Computed values

Within PBEsol on HSE06 geometries, the Cr-In pair (Cr(i)–In(Si)) in Si (charge +1, spin 2, about Cs symmetry, nucleus: Si with 4 Si at 2.33 to 2.41 Å and 1 Cr at 2.56 Å, 2.56 Å from the atom with the most spin) (remark: the isotropic part lacks core polarization) is found to have a ²⁹Si a_iso of 5.50 MHz and an axial spin-dipolar term b of the ²⁹Si A-tensor (A∥ = a_iso + 2b) of 0.94 MHz. Within HSE06 hybrid DFT, a defect pair of substitutional vanadium on the Si site and substitutional F on the C site in 4H-SiC (4H polytype, charge +2, spin 1, on the hexagonal site of C and the quasi-cubic site of Si, about C1 symmetry, nucleus: Si with 4 C at 1.85 to 1.91 Å, 3.1 Å from the atom with the most spin, mean of 2 alike) (remark: the isotropic part lacks core polarization) is found to have a ²⁹Si a_iso of -12.9 MHz and an axial spin-dipolar term b of the ²⁹Si A-tensor (A∥ = a_iso + 2b) of -0.90 MHz.